First-principles data

At the r²SCAN+rVV10 level, a surface Mo atom (bonded to 10 Mo, and to C of the adsorbate; level with the adsorbate-free surface's top heavy atom; one of 4 alike) beside reacted HfCp2Me2 (split into C11H13Hf (on Mo) and CH3 (on Mo)) on uncovered (110) face of molybdenum (coverage = 0.89/nm2) (remark: other products may be lower) shows a minimum Mo–Mo bond length of 2.65 Å, a largest bond length d(Mo–Mo) of 3.14 Å and a surface–adsorbate Mo–C bond length of 2.43 Å.